AlCuSeTe [I2$_1$2$_1$2$_1$, orthorhombic] was studied in DFT (r2SCAN), where its largest electro-optic tensor element r$_{ij}$ equals 1.29 pm/V, its largest product of the cubed refractive index and the Pockels coefficient equals 28.4 pm/V and its largest n³r divided by the dielectric constant along the field equals 2.95 pm/V. Within r²SCAN and r²SCAN+rVV10, In$_2$Se$_5$ [Cc, monoclinic] is found to have a largest electro-optic tensor element r$_{ij}$ of 9.53 pm/V, a largest product of the cubed refractive index and the Pockels coefficient of 220 pm/V and a largest n³r divided by the dielectric constant along the field of 15.3 pm/V. chalcopyrite AlCuTe$_2$ was studied in r²SCAN and r²SCAN+rVV10, where its largest electro-optic tensor element r$_{ij}$ equals 2.49 pm/V, its largest product of the cubed refractive index and the Pockels coefficient equals 62.8 pm/V and its largest n³r divided by the dielectric constant along the field equals 6.25 pm/V. Within DFT (r2SCAN), ordered AgGaTe$_{0.5}$S$_{1.5}$ [C2, monoclinic] is found to have a largest electro-optic tensor element r$_{ij}$ of 5.79 pm/V, a largest product of the cubed refractive index and the Pockels coefficient of 112 pm/V and a largest n³r divided by the dielectric constant along the field of 10.9 pm/V. Within r²SCAN and r²SCAN+rVV10, Cu$_3$NbSeTe$_3$ [R3m, rhombohedral] is found to have a largest electro-optic tensor element r$_{ij}$ of 1.66 pm/V, a largest product of the cubed refractive index and the Pockels coefficient of 45.1 pm/V and a largest n³r divided by the dielectric constant along the field of 4.82 pm/V. Mo$_2$S$_2$Se$_4$W [P3m1, trigonal] was studied in r²SCAN and r²SCAN+rVV10, where its largest electro-optic tensor element r$_{ij}$ equals 0.77 pm/V, its largest product of the cubed refractive index and the Pockels coefficient equals 15.5 pm/V and its largest n³r divided by the dielectric constant along the field equals 1.80 pm/V. ordered CdTe$_{0.5}$Se$_{0.5}$ [P$\bar{4}$m2, tetragonal] was studied in r²SCAN and r²SCAN+rVV10, where its largest electro-optic tensor element r$_{ij}$ equals 5.28 pm/V, its largest product of the cubed refractive index and the Pockels coefficient equals 100 pm/V and its largest n³r divided by the dielectric constant along the field equals 9.65 pm/V. CdZnTe2 [P-4m2] was studied in r²SCAN and r²SCAN+rVV10, where its largest electro-optic tensor element r$_{ij}$ equals 5.28 pm/V, its largest product of the cubed refractive index and the Pockels coefficient equals 113 pm/V and its largest n³r divided by the dielectric constant along the field equals 10.7 pm/V.